DFT results

crystal; system; theory; remark; lg(r/s⁻¹) per free surface site, gas → TS, 1 Torr, 100 °C; lg(r/s⁻¹) per free surface site, gas → TS, 1 Torr, 200 °C; lg(r/s⁻¹) per free surface site, gas → TS, 1 Torr, 300 °C; lg(r/s⁻¹) per free surface site, gas → TS, 1 Torr, 400 °C; log10(k/s⁻¹) from the adsorbed state at 100 °C; log10(k/s⁻¹) from the adsorbed state at 200 °C
hydroxylated rutile SnO2(110) with 4.7 on-top OH and 4.7 bridging OH per square nanometre; "reaction O-InEt2* + H2O → O-InEt(OH)* + C2H6 (co-reactant's ligand exchange; following O-H* + InEt3 → O-InEt2* + C2H6; the grafted In is bonded to one O and one OH of the surface), 1.29 nm² surface cell"; transition-state theory on HSE06-D3(BJ)//r2SCAN+rVV10; "r2SCAN+rVV10 missed its lab check on barriers; a higher saddle may lie on the way; sensitive to the slab's thickness"; -1.4; -0.7; -0.2; 0.2; 0.3; 3.0